Calculated properties

amorphous HfO₂ surface with an OH density of 6.7 nm⁻², reaction O-H* + HfCpCl3 → O-Hf(C5H5)Cl2* + HCl (HfCpCl3 = trichloro(cyclopentadienyl)hafnium) at a full inhibitor layer of (dimethylamino)trimethylsilane (bound by SiMe3(NMe2) + H* → SiC3H9* + C2H7N; 2.5 per nm²), less one molecule per cell,, supercell area 1.19 nm², p_gas = 10 Pa; transition-state theory on ωB97M-V//r²SCAN+rVV10 (remark: not checked against measurements; one patch of a glass that a learned potential made; with estimated vibrations); log10 of the net rate per site in s⁻¹, ignoring competing reactions (150 °C): -3.4; log10 of the net rate per site in s⁻¹, ignoring competing reactions (250 °C): -1.0; log10 of the net rate per site in s⁻¹, ignoring competing reactions (350 °C): -1.1
OH-terminated a-SiO₂ (4.1 groups/nm²) following O–H* + Mo[NC(CH3)3]2[N(CH3)2]2(g) → O–Mo[NC(CH3)3]2[N(CH3)2]* + HN(CH3)2(g), reaction Mo(NtBu)2(NMe2)* + H2 → MoH(NtBu)(NHtBu)(NMe2)*, supercell area 1.45 nm², p_gas = 10 Pa; transition-state theory on ωB97M-V//r²SCAN+rVV10 (remark: not checked against measurements; one patch of a glass that a learned potential made; the product can fall back, so it assumes a further step that takes 1 s; the slab has a lower form; with estimated vibrations); log10 of the net rate per site in s⁻¹, ignoring competing reactions (150 °C): -17.0; log10 of the net rate per site in s⁻¹, ignoring competing reactions (250 °C): -14.6; log10 of the net rate per site in s⁻¹, ignoring competing reactions (350 °C): -14.1; log10 of the net rate per site in s⁻¹, ignoring competing reactions (450 °C): -13.7